Calculated properties

formula  system  method  remark  result
(101)-oriented α-cristobalite SiO2 with a single-silanol surface concentration of 4.9 × 10¹⁴ cm⁻²  O atom (bonded to C and Al) of intact adsorbed Al(OEt)3, at a coverage of 0.61/nm²  HSE06 ΔSCF on r²SCAN+rVV10 geometries  not checked against measurements  core-level O 1s binding-energy shift (relative to O bonded to C and Al in gaseous Al(OEt)3) -0.65 eV
hydroxylated h-La2O3(0001) with 10.0 OH nm⁻²  surface O atom (bonded to H and 2 La; accepting an H bond from O; 0.2 Å above the adsorbate-free surface's top heavy atom) beside intact adsorbed MeOH, at a coverage of 0.83/nm²  PBEsol ΔSCF on r²SCAN+rVV10 geometries  its lab check passed, but had no case like this; one of several forms of this termination; the surface is metastable, as it has a lower form; the substrate's O line converged slowly; a bond of the surface opens; a little less sure, as it converged slowly  O 1s CLS relative to the substrate component 2.58 eV